Computed values

| formula | space group | theory | result |
|---|---|---|---|
| Ba1 Ge1 Ni1 | No. 62 | DFT (r2SCAN) | nearest neighbours (Ni–Ge) 2.30 Å; nearest neighbours (Ba–Ni) 3.14 Å |
| Pd9CuGa2 | P4/mmm | DFT (r2SCAN) | nearest neighbours (Pd–Cu) 2.72 Å; nearest neighbours (Pd–Pd) 2.72 Å; nearest neighbours (Pd–Ga) 2.73 Å |
| LiRh2Si | Fm-3m | DFT (r2SCAN) | nearest neighbours (Li–Rh) 2.49 Å; nearest neighbours (Rh–Si) 2.49 Å |
| Cd1 O4 V2 | No. 88 | r2SCAN+U | nearest neighbours (V–O) 2.01 Å; nearest neighbours (Cd–O) 2.15 Å |
| ZrPt5As | P4/mmm | DFT (r2SCAN) | nearest neighbours (Pt–As) 2.56 Å; nearest neighbours (Pt–Pt) 2.84 Å; nearest neighbours (Zr–Pt) 2.84 Å |
| V2MoPd | P4/mmm | DFT (r2SCAN) | nearest neighbours (V–Mo) 2.60 Å; nearest neighbours (V–Pd) 2.71 Å |
| Li2BeSiTe4 | I-4 | r2SCAN+rVV10 | nearest neighbours (Be–Te) 2.44 Å; nearest neighbours (Si–Te) 2.52 Å; nearest neighbours (Li–Te) 2.72 Å |
| LaRh2Cu3 | P6/mmm | DFT (r2SCAN) | nearest neighbours (Cu–Cu) 2.53 Å; nearest neighbours (Rh–Cu) 2.61 Å; nearest neighbours (La–Rh) 2.92 Å |
| Ge3 In3 Y2 | No. 47 | DFT (r2SCAN) | nearest neighbours (Y–Ge) 3.00 Å; nearest neighbours (In–Ge) 3.03 Å; nearest neighbours (In–In) 3.12 Å |
| Au2 Cs6 O1 Rb2 | No. 12 | DFT (r2SCAN) | nearest neighbours (Cs–O) 2.88 Å; nearest neighbours (Cs–Au) 3.60 Å; nearest neighbours (Cs–Rb) 4.92 Å |
| ordered K₀.₅Na₀.₅CaBi | No. 99 | r2SCAN+rVV10 | nearest neighbours (Ca–Bi) 3.17 Å; nearest neighbours (Na–Bi) 3.24 Å; nearest neighbours (K–Bi) 3.41 Å |
| Sc5HfAl6 | Immm | DFT (r2SCAN) | nearest neighbours (Sc–Al) 2.89 Å; nearest neighbours (Hf–Al) 2.91 Å |
| C₁₂H₉ClN₂O | No. 2 | r2SCAN+rVV10 | nearest neighbours (H–N) 1.02 Å; nearest neighbours (C–H) 1.08 Å; nearest neighbours (C–O) 1.23 Å; nearest neighbours (C–N) 1.33 Å; nearest neighbours (C–C) 1.38 Å; nearest neighbours (C–Cl) 1.74 Å |
| Bi1 In2 O8 U1 | No. 65 | DFT (r2SCAN) | nearest neighbours (U–O) 2.07 Å; nearest neighbours (Bi–O) 2.16 Å; nearest neighbours (In–O) 2.16 Å |
| Ce1 Mg1 O8 Pa2 | No. 119 | DFT (r2SCAN) | nearest neighbours (Pa–O) 2.28 Å; nearest neighbours (Mg–O) 2.32 Å; nearest neighbours (Ce–O) 2.33 Å |
| C1 Nb3 Pd1 | No. 63 | DFT (r2SCAN) | nearest neighbours (Nb–C) 2.16 Å; nearest neighbours (Nb–Pd) 2.75 Å |
| Al6 Ba1 Cu1 | No. 123 | DFT (r2SCAN) | nearest neighbours (Cu–Al) 2.58 Å; nearest neighbours (Al–Al) 2.66 Å; nearest neighbours (Ba–Al) 3.39 Å |
| Ca1 Cs2 I6 Pu1 | No. 225 | r2SCAN+rVV10 | nearest neighbours (Ca–I) 3.05 Å; nearest neighbours (Pu–I) 3.14 Å; nearest neighbours (Cs–I) 4.38 Å |
| Br6 Cs2 Mo1 Na1 | No. 225 | r2SCAN+U+rVV10 | nearest neighbours (Mo–Br) 2.62 Å; nearest neighbours (Na–Br) 2.85 Å; nearest neighbours (Cs–Br) 3.87 Å |
| Ba2 S1 | No. 129 | r2SCAN+rVV10 | nearest neighbours (Ba–S) 3.13 Å |
| C8H14NO7V | P-1 | r2SCAN+rVV10 | nearest neighbours (H–C) 1.09 Å; nearest neighbours (C–O) 1.21 Å; nearest neighbours (N–C) 1.49 Å; nearest neighbours (V–O) 1.59 Å |
| Tl8I4Br3F | C2/m | r2SCAN+rVV10 | nearest neighbours (Tl–F) 2.77 Å; nearest neighbours (Tl–Br) 3.22 Å; nearest neighbours (Tl–I) 3.38 Å |
| Ni3 Si1 Y4 | No. 25 | DFT (r2SCAN) | nearest neighbours (Ni–Ni) 2.43 Å; nearest neighbours (Ni–Si) 2.44 Å; nearest neighbours (Y–Ni) 2.89 Å |
| Pd3 Ti1 Zn1 | No. 12 | DFT (r2SCAN) | nearest neighbours (Pd–Zn) 2.60 Å; nearest neighbours (Ti–Pd) 2.68 Å; nearest neighbours (Pd–Pd) 2.69 Å |